First-principles data

## NaBaHgBi (F-43m)
PBEsol results
remark: without LO-TO splitting
highest optical phonon frequency at Γ: 120 cm-1

## Ta₃In (Pm3̄n), at 6 GPa
LDA results
volume: 17.3 A^3/atom

## L12 PtPd₃, -2% biaxial strain in the (001) plane
HSE06 results
remark: without LO-TO splitting
highest optical phonon frequency at Γ: 227 cm-1

## AlBAsSb (R3m), at 8 GPa
r2SCAN results
mass density: 5.530 g/cm³
⟨dNN⟩: 2.186 Å
shortest bond length from Sb to its first coordination sphere: 2.298 Å
first-shell Sb bond distance (max.): 3.057 Å
relative volume change: -17.23 %

## Y2CuZnP2O2 (P-4m2)
PBEsol+U results
theoretical energy gap: 0.00 eV

## MgLaNO (P4/mmm)
r2SCAN+rVV10 results
volume: 15.2 A^3/atom

## KCuO (Cmcm)
HSE06 results
cell length a: 5.150 Å
cell length b: 10.19 Å
unit cell dimension c: 5.034 Å
mass density: 2.982 g/cm³
⟨dNN⟩: 2.108 Å
avg. distance from K to its 2 NNs: 2.681 Å
experiment: KCuO (KAgO type, I-4m2): density = 3.32 g/cm³ (X-ray density)

## InGa₅Bi₆ (P3m1)
PBEsol results
single-crystal elastic constant C44: 14.23 GPa
νH: 0.326
aggregate compressional wave velocity VP: 2.910 km/s
vt (polycrystal): 1.479 km/s
Debye temperature from elastic constants: 154.1 K